Calculations on Sn_Zn in zincite (zinc monoxide) (charge +1, spin 1/2, about C3v symmetry, nucleus: O with 1 Sn at 2.02 Å and 3 Zn at 2.04 Å, 2.02 Å from the atom with the most spin, mean of 4 alike) with PBEsol on HSE06 geometries (remark: probably depends on the cell's size) yield an isotropic ¹⁷O hyperfine coupling a of -82.0 MHz, an axial ¹⁷O hyperfine coupling b (A∥ = a + 2b) of -5.79 MHz, a quadrupole coupling eQVzz/h of ¹⁷O of -2.97 MHz and a net spin on the atom (in its Voronoi cell) of 0.051 electrons. With HSE06, we obtain for Oᵢ in indium gallium zinc oxide (space group P2/m, #10) (Ga and Zn ordered in rows, charge -1, spin 1/2, about Cs symmetry, nucleus: O with 1 Ga at 1.96 Å and 3 In at 2.12 to 2.34 Å, 4.45 Å from the atom with the most spin) (remark: this charge is never the stable one; the state is in doubt) an isotropic ¹⁷O hyperfine coupling a of -26.4 MHz, an axial ¹⁷O hyperfine coupling b (A∥ = a + 2b) of -10.6 MHz, a quadrupole coupling eQVzz/h of ¹⁷O of 1.48 MHz, a field-gradient asymmetry η of 0.62, a net spin on the atom (in its Voronoi cell) of 0.059 electrons and a net s spin on the atom (in its PAW sphere) of 0.004 electrons. Calculations on the V_O–V_O center in B1 magnesium monoxide (charge +1, spin 1/2, about D2h symmetry, nucleus: O with 6 Mg at 2.09 to 2.13 Å, 2.09 Å from the atom with the most spin, mean of 2 alike) with PBEsol on HSE06 geometries yield an isotropic ¹⁷O hyperfine coupling a of -9.61 MHz, an axial ¹⁷O hyperfine coupling b (A∥ = a + 2b) of -2.20 MHz, a quadrupole coupling eQVzz/h of ¹⁷O of -0.41 MHz and a net spin on the atom (in its Voronoi cell) of 0.015 electrons. With HSE06, we obtain for the V_O–Mg_Si center in low quartz (silicon(IV) oxide) (charge -1, spin 1/2, about C1 symmetry, nucleus: O with 1 Si at 1.56 Å and 1 Mg at 1.85 Å, 3.99 Å from the atom with the most spin) an isotropic ¹⁷O hyperfine coupling a of -7.11 MHz, an axial ¹⁷O hyperfine coupling b (A∥ = a + 2b) of -1.38 MHz, a quadrupole coupling eQVzz/h of ¹⁷O of -2.80 MHz, a field-gradient asymmetry η of 0.05, a net spin on the atom (in its Voronoi cell) of 0.011 electrons and a net s spin on the atom (in its PAW sphere) of 0.001 electrons. Calculations on the N_O–Ge_In center in bixbyite diindium trioxide (charge +1, spin 1/2, on the In site with 6 O at a mean 2.18 Å, about C1 symmetry, nucleus: O with 1 Ge at 1.98 Å and 3 In at 2.26 to 2.29 Å, 2.64 Å from the atom with the most spin) with r2SCAN on HSE06 geometries (remark: this charge is never the stable one; in a test radical the isotropic part was over 25% off the all-electron value) yield an isotropic ¹⁷O hyperfine coupling a of -20.1 MHz and an axial ¹⁷O hyperfine coupling b (A∥ = a + 2b) of -12.9 MHz. Calculations on Mg on Ti's site in rutile TiO2 (space group P42/mnm) (charge -1, spin 1/2, about Cs symmetry, nucleus: O with 3 Ti at 1.94 to 1.98 Å, 2.69 Å from the atom with the most spin, mean of 2 alike) with r2SCAN on HSE06 geometries (remark: this charge is never the stable one; in a test radical the isotropic part was over 25% off the all-electron value) yield an isotropic ¹⁷O hyperfine coupling a of -5.02 MHz and an axial ¹⁷O hyperfine coupling b (A∥ = a + 2b) of -5.15 MHz. Calculations on the Oᵢ–Hᵢ center in A-type lanthanum sesquioxide (charge 0, spin 1/2, about Cs symmetry, nucleus: O with 1 H at 1.47 Å and 4 La at 2.30 to 3.02 Å, part of the defect, 2.02 Å from the atom with the most spin) with DD-PBE0 on HSE06 geometries (remark: this charge is never the stable one) yield an isotropic ¹⁷O hyperfine coupling a of -102 MHz, an axial ¹⁷O hyperfine coupling b (A∥ = a + 2b) of -70.9 MHz, a quadrupole coupling eQVzz/h of ¹⁷O of -6.93 MHz and a net spin on the atom (in its Voronoi cell) of 0.421 electrons. Calculations on Taᵢ in baddeleyite-type hafnium(IV) oxide (charge +2, spin 1/2, about C1 symmetry, nucleus: O with 1 Ta at 2.12 Å and 4 Hf at 2.13 to 2.44 Å, 2.12 Å from the atom with the most spin) with DD-PBE0 on HSE06 geometries yield an isotropic ¹⁷O hyperfine coupling a of -6.38 MHz, an axial ¹⁷O hyperfine coupling b (A∥ = a + 2b) of -2.72 MHz and a net spin on the atom (in its Voronoi cell) of 0.025 electrons. Calculations on V_O in m-zirconium(IV) oxide (charge -1, spin 1/2, on the O site with 4 Zr at a mean 2.21 Å, about C1 symmetry, nucleus: O with 4 Zr at 2.13 to 2.30 Å, 3.94 Å from the atom with the most spin) with PBEsol on HSE06 geometries yield an isotropic ¹⁷O hyperfine coupling a of -0.69 MHz, an axial ¹⁷O hyperfine coupling b (A∥ = a + 2b) of -3.24 MHz, a quadrupole coupling eQVzz/h of ¹⁷O of -1.29 MHz and a net spin on the atom (in its Voronoi cell) of 0.043 electrons. With PBEsol on HSE06 geometries, we obtain for La_Zr in hafnium zirconate (space group Pc, #7) (polar orthorhombic phase, Hf and Zr in alternate (001) planes, charge +2, spin 3/2, about C1 symmetry, nucleus: O with 1 Hf at 2.09 Å, 1 O at 2.09 Å, 1 Zr at 2.14 Å and 1 La at 2.32 Å, 5.2 Å from the atom with the most spin) (remark: a lower, rearranged state exists; the ground state is unsure; the defect's images may have set the spin's place) an isotropic ¹⁷O hyperfine coupling a of -12.5 MHz, an axial ¹⁷O hyperfine coupling b (A∥ = a + 2b) of -23.2 MHz, a quadrupole coupling eQVzz/h of ¹⁷O of -6.72 MHz and a net spin on the atom (in its Voronoi cell) of 0.442 electrons. Calculations on C_O in rutile tin(IV) oxide (space group P4₂/mnm, #136) (charge -1, spin 1/2, about C2v symmetry, nucleus: O with 3 Sn at 2.07 Å, 3.42 Å from the atom with the most spin, mean of 2 alike) with r2SCAN on HSE06 geometries (remark: in a test radical the isotropic part was over 25% off the all-electron value) yield an isotropic ¹⁷O hyperfine coupling a of -2.09 MHz and an axial ¹⁷O hyperfine coupling b (A∥ = a + 2b) of -1.42 MHz. Calculations on Feᵢ in α-aluminum(III) oxide (charge 0, spin 1, about S6 symmetry, nucleus: O with 4 Al at 1.86 to 1.98 Å, 4.65 Å from the atom with the most spin, mean of 6 alike) with HSE06 yield an isotropic ¹⁷O hyperfine coupling a of -0.88 MHz, an axial ¹⁷O hyperfine coupling b (A∥ = a + 2b) of -0.16 MHz, a quadrupole coupling eQVzz/h of ¹⁷O of 2.36 MHz, a field-gradient asymmetry η of 0.56 and a net spin on the atom (in its Voronoi cell) of 0.001 electrons. With PBEsol on HSE06 geometries, we obtain for N on O's site in alpha-quartz GeO2 (space group P3121) (charge 0, spin 1/2, about C1 symmetry, nucleus: O with 2 Ge at 1.74 Å, 2.85 Å from the atom with the most spin) an isotropic ¹⁷O hyperfine coupling a of -3.15 MHz, an axial ¹⁷O hyperfine coupling b (A∥ = a + 2b) of -1.23 MHz, a quadrupole coupling eQVzz/h of ¹⁷O of -7.34 MHz and a net spin on the atom (in its Voronoi cell) of 0.005 electrons. Calculations on O on N's site next to a vacancy of Al in wurtzite AlN (space group P63mc) (charge 0, spin 1, about Cs symmetry, nucleus: O with 3 Al at 1.82 Å, part of the defect, 3.55 Å from the atom with the most spin) with r2SCAN on HSE06 geometries (remark: in a test radical the isotropic part was over 25% off the all-electron value) yield an isotropic ¹⁷O hyperfine coupling a of 1.28 MHz and an axial ¹⁷O hyperfine coupling b (A∥ = a + 2b) of 0.11 MHz.